Compound & Symmetry & Case & Theory & Average DOS within approximately ±0.2 eV of the Fermi level [states/eV per atom] \\
\hline
TaW2Mo8 & C2/m & (110) surface, 8.3 Å film & HSE12s & 0.691 \\